Q: What does r2SCAN meta-GGA give for hexagonal GdAgSi(10-10) surface [#189] (terminated by a half layer of GdAgSi, with Ag beneath)?
A: The work function is 3.60 eV.